Calculated properties

GaVO4 (P-1) by r²SCAN+U -> E_f -2.2 eV per atom
CsCuO (I4/mmm) by PBEsol with ACBN0's U's -> site-averaged ACBN0 Hubbard correction U for the p manifold of the anion with the highest electronegativity 3.1 eV
PtZn3 (Pm-3m) by DFT (r2SCAN) -> E_f -0.4 eV per atom
La3Cu3BiSb3 (R3m) by DFT (r2SCAN) -> magnetic moment 0.0 Bohr magnetons per atom
TiTaWRe (F-43m) by DFT (r2SCAN) -> E_f -0.2 eV per atom
sodalite-type Ca4Al6O13 by DFT (r2SCAN) -> K0 101 GPa
Ba3O2 (P4/nmm), spin-orbit: if heavy by DFT (r2SCAN) -> ω_log (r2SCAN, with any SOC correction) 9.5 meV, clean-limit λL (r2SCAN, SOC-corrected where applicable) 89 nm, clean-limit coherence length (r2SCAN, with any SOC correction) 1823 nm, electron–phonon coupling constant times mean square phonon energy (r2SCAN, including any spin–orbit correction) 88 meV²
LiPd2Sn (110) (Fm-3m) by DFT (r2SCAN) -> vacuum work function 4.2 eV